MgCd2Se3 (P3m1, #156) by HSE06@PBE -> calculated smallest direct gap 1.871 eV
ordered InSe1.25S0.75 (Cm, #8), Cm-ordered, unlike-pair fraction 33% by HSE06+D3 -> calculated smallest direct gap 1.019 eV, energy relative to the Cm order with 44% unlike pairs -0.761 meV/atom
Ga2Al2NP3 (P3m1, #156) by DFT-HSE06 -> calculated smallest direct gap 0.921 eV
Zn3STe2 (C222, #21) by HSEsol -> calculated smallest direct gap 1.138 eV
ordered GeSe0.25Te0.75 (Pmc21, #26) by DFT-HSE06 -> calculated smallest direct gap 0.797 eV
RbTe (Pbam), +2.4% uniaxial strain along [100] by GW (G₀W₀@PBE) -> calculated smallest direct gap 2.240 eV
Rb2K2MgBi2 (R-3m, #166) by B3LYP -> calculated smallest direct gap 1.279 eV
Al3B2P5 (I-4m2, #119), keeping the Al3B2As5 lattice by DFT-HSE06 -> calculated smallest direct gap 1.647 eV, hole mass (harmonic mean over directions) 0.364 m_e
C20H17ClN2O4 (P1), at 4.5 GPa by DD-PBE0 -> calculated smallest direct gap 4.929 eV
ordered Y3Sc0.5In0.5N4 (C2/m, #12), -1% (001) biaxial strain by optB88-vdW -> calculated smallest direct gap 0.724 eV
CS2 (Cmce) by M11 -> calculated smallest direct gap 8.640 eV
OsP4 (C2221, #20) by WC -> calculated smallest direct gap 1.042 eV; vs experimental value: OsP4 (h, triclinic, P-1): band gap = 0.6 eV (powder, 450 to 500 K, thermal gap, twice the resistivity activation energy, resistivity vs temperature)
YGeTaO6 (P-31c, #163) by DFT-HSE06 -> calculated smallest direct gap 5.268 eV
ZrSn2S4Se2 (Cm, #8), +1.6% [010] uniaxial strain by CAM-B3LYP -> calculated smallest direct gap 4.410 eV
CdHgZnSe3 (P3m1) by DFT-HSE06 -> calculated smallest direct gap 0.642 eV
ZrVO4 (P2/c, #13), antiferromagnetic order between adjacent (001) planes by DFT-HSE06 -> calculated smallest direct gap 2.812 eV, largest spin moment on one atom 0.973 μB
ZnPo (P63mc) by DFT-r2SCAN -> calculated smallest direct gap 0.161 eV
Mg2BO3F (R-3c) by DFT-r2SCAN -> calculated smallest direct gap 5.434 eV
Na5InF8 (R-3m, #166) by HSE12 -> calculated smallest direct gap 7.332 eV
NiPt3O8 (P-3m1, #164) by rev-vdW-DF2 -> calculated smallest direct gap 0.728 eV
SnTe, two-dimensional (2D) nanosheet by DFT (LDA) -> calculated smallest direct gap 0.533 eV
C2H6Zn (P21/c, #14) by DFT (LDA) -> calculated smallest direct gap 4.273 eV
CFN (Imm2, #44) by TASK -> calculated smallest direct gap 8.558 eV
Mg2Sc3GaO8 (R-3m, #166) by DFT-HSE06 -> calculated smallest direct gap 5.459 eV
C6H2Br2N2O (P212121, #19), 4 GPa by GW (G₀W₀@PBEsol) -> calculated smallest direct gap 3.521 eV
ZnHg2STe2 (P3m1, #156) by HSE12s -> calculated smallest direct gap 0.154 eV
Pb2Ti4O9F2 (C2/m, #12), +1% (010) biaxial strain by PBE0 -> calculated smallest direct gap 4.771 eV
RbBr (R3m, #160), keeping the RbCl lattice by DFT-HSE06 -> calculated smallest direct gap 5.583 eV, hole mass (harmonic mean over directions) 1.265 m_e; vs experimental value: unstrained RbBr (rocksalt, Fm-3m): band gap = 7.4 eV
C16H4Cl4N4 (P-1, #2), +1% (001) biaxial strain by DFT (LDA) -> calculated smallest direct gap 1.582 eV
BaMg2Si2O7 (C2/c), +4.5% biaxial strain in the (001) plane by DFT (LDA) -> calculated smallest direct gap 4.269 eV
ordered Sc2S0.5Se0.5Te2 (Cm, #8) by GW (G₀W₀@r²SCAN) -> calculated smallest direct gap 1.619 eV
BaSb3 (P21/c, #14), ε_biax = -3.6% in the (001) plane, all other strains zero by DFT-HSE06 -> calculated smallest direct gap 0.947 eV, energy relative to the unstrained cell 19.13 meV/atom, mean in-plane stress, positive in tension -2.523 GPa